Compound & Space group & Case & Method & Remark & Formation energy [eV/atom] & expt. \\
\hline
Cu3Ag3Sn2 & Pmm2 & 1 + 1 superlattice & PET-OMat-S (machine-learned potential) & - & 0.05 & - \\
orthorhombic La2Ni2Sn2SiGe & Amm2, No. 38 & superlattice with 1/1 periodicity & r²SCAN & - & -0.76 & - \\
orthorhombic Sr2LiAgIn4Sn2 & Amm2, No. 38 & superlattice with 1/1 periodicity & r²SCAN & - & -0.46 & - \\
trigonal Ag4PtAu & P-3m1, No. 164 & superlattice with 1/1 periodicity & PBEsol & - & -0.03 & - \\
Y3ZrRh4 & P4/mmm & - & r²SCAN & - & -0.89 & - \\
orthorhombic YTaIr2Sb2 & Pmn2_1, No. 31 & - & PBEsol & - & -0.75 & - \\
tetragonal W4RuRhAg2 & P4/mmm, No. 123 & superlattice with 1/1 periodicity & PBEsol & - & 0.37 & - \\
CrB-type nickel monoboride & - & - & r²SCAN & - & -0.24 & formation enthalpy -46.4 kJ/mol (orthorhombic, 298 K) \\
monoclinic K2BiSbS2Te2 & Pm, No. 6 & superlattice with 3/3 periodicity & HSE06 & doubtful: it includes the strain energy of another functional's geometry & -0.66 & - \\
CeS2 & Fm-3m & - & LAK & - & -2.12 & CeS2 (phase not stated): formation enthalpy -146.3 kcal/mol, or -2.115 eV/atom (298 K) \\
monoclinic GeBiSe & C2/m, No. 12 & - & HSE06+D3(BJ) & doubtful: it includes the strain energy of another functional's geometry & -0.06 & - \\
monoclinic CoNiAlSi2 & P2/c, No. 13 & superlattice with 2/2 periodicity & SevenNet-l3i5 (machine-learned potential) & - & -0.53 & - \\
tetragonal BaSr2Mg & P4mm, No. 99 & - & r²SCAN & - & -0.03 & - \\
rhombohedral Sc2TaNbN4 & R3m, No. 160 & superlattice with 2/2 periodicity & HSE06 & - & -1.70 & - \\
monoclinic Ge2Po2TeS & Pm, No. 6 & superlattice with 1/1 periodicity & rev-vdW-DF2 & - & -0.04 & - \\
rhombohedral RbBrCl2 & R-3m, No. 166 & - & RPA@r2SCAN & - & -1.22 & RbBrCl2 (phase not stated): formation enthalpy -116.2 kcal/mol (298 K) \\
cubic MgCoNiIn & F-43m, No. 216 & - & OFR2 & doubtful & -0.06 & - \\
Zr3Pt2Ni & P21/m & - & r2SCAN-L & doubtful: it includes the strain energy of another functional's geometry & -0.87 & - \\
monoclinic LaBrClI & Pm, No. 6 & superlattice with 3/3 periodicity & MACE-MPA-0 (machine-learned potential) & - & -2.16 & - \\
cubic Nb3In & Pm-3n, No. 223 & - & r²SCAN & - & -0.05 & - \\
Ta8MnFeP2 & P4/m & 2 + 2 superlattice & MACE-MPA-0 (machine-learned potential) & - & -0.41 & - \\
BaCu3Si & P4/nmm & - & r²SCAN & - & -0.13 & - \\
monoclinic Hf2CuPd & P2_1/m, No. 11 & superlattice with 2/2 periodicity & PET-OMAD-S (machine-learned potential) & - & -0.42 & - \\
triclinic Mg2Sn2SbPAs2 & P1, No. 1 & superlattice with 1/1 periodicity & SCAN & doubtful: it includes the strain energy of another functional's geometry & -0.30 & - \\
orthorhombic Ta4ReWMn2 & Pmm2, No. 25 & - & HSE06 & - & 0.05 & - \\
Lu4Sb2BiAs & R-3m & 1 + 1 superlattice & revTPSS & doubtful: it includes the strain energy of another functional's geometry & -1.23 & - \\
tetragonal TaNbWAl & P4mm, No. 99 & superlattice with 3/3 periodicity & r²SCAN & - & -0.15 & - \\
monoclinic Al2SeSBrCl & Pm, No. 6 & superlattice with 1/1 periodicity & r2SCAN+D3(BJ) & - & -1.36 & - \\
orthorhombic Gd2VAsO8 & Pmma, No. 51 & superlattice with 2/2 periodicity & PBEsol & - & -2.74 & - \\
orthorhombic CaLaCu2Si2Ge2 & Amm2, No. 38 & superlattice with 1/1 periodicity & PBEsol & - & -0.55 & - \\
alpha-silver gallium oxide & R-3m, No. 166 & - & RPA@r2SCAN & - & -1.44 & - \\
orthorhombic TaIr2 & Cmmm, No. 65 & - & r²SCAN & - & -0.72 & - \\